Simulation summary

We ran HSE06+D3(BJ) on NiSe2 (No. 186) and found that its calculated bandgap is 0.00 eV. When PtSeO4 (Cmcm) is calculated with HSE06 hybrid DFT, the calculated bandgap is 1.60 eV. When CrCo2 (No. 63) (-1% biaxial strain in the (001) plane) is calculated with r2SCAN-L, the electronic DOS in a window of about ±0.2 eV centered on the Fermi energy is 1.135 states/eV per atom. We ran HSE06 hybrid DFT on ordered Zn0.25Hg0.75Te0.25Se0.75 (No. 8) and found that its calculated bandgap is 0.24 eV. We ran PET-OMat-S (machine-learned potential) on BaMoPO6 (No. 149) and found that its average volume per atom is 14.2 Å³ per atom. We ran HSE06 hybrid DFT on Cu2TiF6 (No. 162) and found that its calculated bandgap is 1.97 eV. When Na2SrMnP2O8 (No. 164) is calculated with r2SCAN meta-GGA, the ΔEf is -2.67 eV/atom. We ran r2SCAN+D3(BJ) on InGaS3 (Cmc21) (-1% uniaxial strain along [001]) and found that its maximum distance from In to its first-shell neighbors is 2.671 Å and its mean ε_trans is 0.233 %. We ran DFT-LDA on Ba2Pt3AuSn4 (P-4m2) and found that its average volume per atom is 23.5 Å³ per atom. When H4MnAs3NS6 (No. 146) (+1.5% biaxial strain in the (0001) plane) is calculated with DFT (PBEsol) (remark: doubtful), the average electron effective mass is 0.93 m_e. We ran r2SCAN meta-GGA on ordered Mg1.5Zn0.25Cd0.25RhSi (No. 8) and found that its ΔEf is -0.55 eV/atom. We ran CHGNet 0.3.0 (machine-learned potential) on MnGaGe (No. 129) (+3.6% biaxial strain in the (001) plane) (remark: doubtful: it relaxed to a cell whose proportions differ from the given one's by over 8%) and found that its average volume per atom is 16.3 Å³ per atom.